Simulation summary

Within BEEF-vdW, neutral antisite Ca on the Ga sublattice in hexagonal Ca2Cu3Ga intermetallic (P63/mmc, No. 194) (simulation box of 36 atoms) is found to have a density of states within about 0.4 eV of the Fermi level of 0.503 states/eV per atom. orthorhombic zirconium niobium iron phosphide (ZrNbFe2P2) (Pmn21, No. 31) was studied in mBEEF, where its density of states within about 0.4 eV of the Fermi level equals 0.573 states/eV per atom and its energy of mixing from ZrFeP and NbFeP in the Pnma structure equals 8.423 meV/atom.